First-principles data

| formula | symmetry | system | functional | remark | result |
|---|---|---|---|---|---|
| Re2B(101) surface | I4/mcm, no. 140 | d_slab = 8.7 Å | DFT-LDA | - | DOS within ~0.2 eV of EF 0.648 states/eV per atom |
| PtAgCuZn | Pmm2 | (110) surface, 11.2 Å film | optB88-vdW | - | DOS within ~0.2 eV of EF 0.384 states/eV per atom |
| RhCo2 | P-3m1, no. 164 | - | r2SCAN meta-GGA | - | DOS within ~0.2 eV of EF 0.968 states/eV per atom; spin polarization near the Fermi level -22.29 %; maximum site-projected spin moment 2.013 Bohr magnetons |
| AgAl5(100) surface | C2/m, no. 12 | d_slab = 7.1 Å | PW91 | doubtful | DOS within ~0.2 eV of EF 0.497 states/eV per atom |
| TiSeTe | P3m1, no. 156 | two-dimensional structure, 3L | r2SCAN+rVV10 | - | DOS within ~0.2 eV of EF 0.361 states/eV per atom |
| rock-salt europium(II) oxide | - | - | r2SCAN meta-GGA | doubtful | DOS within ~0.2 eV of EF 0.562 states/eV per atom; spin polarization near the Fermi level 82.16 % |
| NbReSi(10-10) surface | P-62m, no. 189 | d_slab = 17.9 Å | r2SCAN meta-GGA | - | DOS within ~0.2 eV of EF 0.488 states/eV per atom |
| Au | Fm-3m | (111) surface, 21.2 Å film | GGA-PBEsol | - | DOS within ~0.2 eV of EF 0.300 states/eV per atom |